Calculated properties

Task: estimate the PBEsol result for a neutral germanium vacancy (site 6 of 11) in Sn$_4$Ge$_{11}$Si [P3m1] (48-atom supercell, elemental reference states).
Answer: formation energy E$_f$ 2.21 eV

Q: What does PBEsol give for the (110) surface of MgZnGa [C2/m] (11.1 Å film)?
A: The surface energy γ is 1.05 J m⁻².

Q: What does PBEsol give for a (110) thin film of ZnCd$_2$Se$_3$ (~8 Å slab cut parallel to {21-30} of the hexagonal parent structure, with Te occupying the outermost Se sites)?
A: The avg. NN distance r$_{NN}$ is 2.502 Å, the thickness between the outermost atoms is 8.022 Å and the distance from a substituted site to the nearest host atom in the film is 2.612 Å.

Task: estimate the HSE06 result for a (100) thin film of NiCoIr$_2$ (approx. thickness 7 Å, Ru instead of the outermost Co).
Answer: net magnetic moment μ 0.97 μB per atom

Task: estimate the SCAN+rVV10 result for ZrHf$_2$Mg (110) [P4mm] (8.8 Å thick).
Answer: vacuum work function 3.85 eV

Task: estimate the HSEsol result for a neutral aluminum vacancy in Al$_2$VNb [P4/mmm] (32-atom host supercell).
Answer: electronic DOS in a window of about ±0.4 eV centered on the Fermi energy 0.493 states/eV per atom

Task: estimate the HSE12s+SOC result for the (11-20) surface of InGa3N2As2 [R3m] (7.2 Å film).
Answer: calculated minimum direct energy gap 1.050 eV

Task: estimate the vdW-DF-cx result for a neutral hydrogen vacancy in InHS [P$\bar{1}$] (24-atom host supercell) (remark: doubtful: differences from other cells or methods may come from unequal k-meshes, smearings or other settings).
Answer: maximum spin magnetic moment on a single atom 0.354 μB